Calculated properties

The point defect O_Se (3-fold site) in laitakarite (Bi4Se3) (1/12 substitution) was studied in MACE-MPA-0 (machine-learned potential) (remark: doubtful: it includes the strain energy of another functional's geometry), where its substitution energy equals -0.8 eV.